DFT results

Compound; Space group; Theory; Anisotropic Eliashberg T_c [K]
cubic MgNi6ZnN2; Fm-3m; anisotropic Eliashberg theory in PBEsol; 13.1
Sc8C2N3; C2/m; anisotropic Eliashberg theory in PBEsol; 3.6